Simulation summary

When an uncharged 180° domain wall in an SnS-type monolayer of PbGeS2 (Ge and S above, Pb and S below) (started on a row with an upper metal, two walls per 10 cells) is calculated with DFT (PBEsol) (remark: not checked against measurements; the wall may be at a saddle, and functionals differ widely), the domain-wall energy per unit length (negative when stripes are favoured) is 46.58 meV/Å, the DW thickness via the steepest gradient between neighboring rows is 5.9 Å and the ratio of the peak polar displacement between domain walls to that of the monodomain layer is 1.14.